DFT results

HSE06 gives tetragonal MgGaAlO<sub>4</sub> (space group P4<sub>1</sub>22, no. 91) a theoretical band-gap energy of 5.6 eV.
vdW-DF-cx gives PbGe4Te4Se (space group R3m) a heat of formation of -0.2 eV/atom.
the study of doping limits (r2SCAN, against HSE06's band edges) predicts that monoclinic Ca<sub>5</sub>Ti<sub>2</sub>N<sub>6</sub> (space group C2/c, no. 15) has an E<sub>CBM</sub> − E<sub>pin</sub> for n-type doping of -0.18 eV and a p-type pinning level E<sub>pin</sub> − E<sub>VBM</sub> of 1.00 eV.
HSE06 gives Mg2GeO4 (space group Imma) a theoretical band-gap energy of 4.9 eV. Experimentally, Mg2GeO4 (spinel, Fd-3m) has an optical gap of 5.1 eV (film, spectroscopic ellipsometry).
r2SCAN gives Li2CuAs (space group P63/mmc) a theoretical band-gap energy of 0.0 eV.
r2SCAN gives orthorhombic Mn<sub>2</sub>Pt<sub>5</sub>Al (space group Pbam, no. 55) a heat of formation of -0.8 eV/atom.
HSE06+D3 gives tetragonal Li<sub>2</sub>MgCdP<sub>2</sub> (space group P-4m2, no. 115) a heat of formation of -0.7 eV/atom.
HSEsol predicts that LiAg7Mg16Ga8Te32 (space group I-42m) has a theoretical band-gap energy of 2.2 eV.
an estimate of Ce³⁺'s light (r2SCAN+U ΔSCF and a learned potential's force constants, scaled to measurement) predicts that monoclinic KBa<sub>2</sub>I<sub>5</sub> (space group P2<sub>1</sub>/c, no. 14) has an est. Ce(III) 5d-to-4f transition energy in emission of 3.14 eV.
r2SCAN+rVV10 predicts that stannite-type CuZn<sub>2</sub>InSe<sub>4</sub> has a heat of formation of -0.7 eV/atom.
r2SCAN+rVV10 predicts that cubic Si<sub>3</sub>As<sub>4</sub> (space group P-43m, no. 215) has a calculated density of 4.27 g cm⁻³, a decomposition energy (negative if stable) of 53 meV per atom and an E<sub>coh</sub> of 3.87 eV/atom.
r2SCAN gives the (3-1-21) surface plane of rhombohedral MnCo<sub>3</sub>Si<sub>4</sub> (space group R3, no. 146) a surface formation energy of 2.0 J/m².
PBEsol predicts that the (21-30) surface plane of hexagonal Ho<sub>5</sub>Tl<sub>4</sub> (space group P6<sub>3</sub>/mcm, no. 193) has a work function φ of 3.6 eV.
r2SCAN predicts that orthorhombic Y<sub>2</sub>Ag<sub>2</sub>Zn (space group Immm, no. 71) (spin-restricted) has a cell volume per atom of 22 Å^3/atom.
HSE06 predicts that LuZnFeO4 (space group P2/m) has a magnetization M of 0.0 μB per atom.
r2SCAN+rVV10 gives monoclinic HfTa<sub>2</sub>Se<sub>6</sub> (space group C2/m, no. 12) a heat of formation of -1.1 eV/atom.
r2SCAN gives the (21-1) surface plane of monoclinic CaBiTaO<sub>5</sub> (space group P2<sub>1</sub>/c, no. 14) a surface formation energy of 0.7 J/m².
r2SCAN predicts that the (121) surface plane of monoclinic Pr<sub>4</sub>Sb<sub>3</sub>Se (space group P2/c, no. 13) has a work function φ of 3.4 eV.
HSE06 gives triclinic Cs<sub>8</sub>K<sub>8</sub>Pb<sub>15</sub>TcCl<sub>48</sub> (space group P1, no. 1) a theoretical band-gap energy of 3.1 eV.
r2SCAN predicts that rhombohedral Sc<sub>2</sub>C (space group R-3m, no. 166) (remark: the magnetic order is undecided) has a maximum atomic magnetic moment μ<sub>max</sub> of 0.02 Bohr magnetons, a μ<sub>0M</sub> of 0.04 T and an absolute spin polarisation at the Fermi level of 37 %.
r2SCAN gives the (110) surface plane of tetragonal Zr<sub>4</sub>CuAl (space group P4/mmm, no. 123) a work function φ of 3.8 eV.
r2SCAN+rVV10 predicts that In4Se3S2 (space group C2/m) has a heat of formation of -0.6 eV/atom.
r2SCAN+rVV10 predicts that monoclinic Bi<sub>8</sub>Ge<sub>7</sub>MoTe<sub>20</sub> (space group Cm, no. 8) (remark: the magnetic order is undecided) has a magnetization M of 0.1 μB per atom.
r2SCAN+rVV10 gives tetragonal Y<sub>4</sub>Cu<sub>3</sub>Bi<sub>8</sub> (space group P-4m2, no. 115) a magnetization M of 0.0 μB per atom.
r2SCAN gives the (100) surface plane of Lu<sub>2</sub>CdS<sub>4</sub> thiospinel a surface formation energy of 0.7 J/m².
r2SCAN predicts that the (130) surface of CeMg2Rh (space group Cmcm) has a surface formation energy of 1.1 J/m².
a search for surface states (r2SCAN) gives cubic Mg<sub>6</sub>TiO<sub>8</sub> (space group Fm-3m, no. 225) a theoretical in-gap extent of unoccupied surface states below the bulk CBM of 0.04 eV, a theoretical intrusion of filled surface bands into the bulk gap of 0.41 eV and a theoretical part of the energy gap E<sub>g</sub> taken up by surface states of 0.45 eV.
GW (G₀W₀@r2SCAN) gives tetragonal Ca<sub>16</sub>TiGe<sub>15</sub>N<sub>32</sub> (space group I-4, no. 82) (start: r²SCAN) a theoretical band-gap energy of 4.5 eV.
r2SCAN+rVV10 gives SnTe2 (space group P-3m1) a shear elastic modulus of 10 GPa and an E-modulus of 25 GPa.
r2SCAN gives the (011) surface plane of orthorhombic Mg<sub>3</sub>Mn<sub>4</sub>Si<sub>4</sub> (space group Immm, no. 71) a work function φ of 3.8 eV.
r2SCAN predicts that interstitial Si in hexagonal Pd2Ge (space group P-62m) (remark: with one Ge atom pushed out of its site) has a relaxation volume of one Si interstitial of 17.7 Å³.
the study of a defect (r2SCAN, along one configuration coordinate) gives a Na substitutional on Ca (Na<sub>Ca</sub>) in monoclinic Ca<sub>2</sub>Nb<sub>2</sub>O<sub>7</sub> a defect Huang-Rhys factor S of 28.1 and a width of the acceptor-related luminescence band at room temperature of 0.77 eV.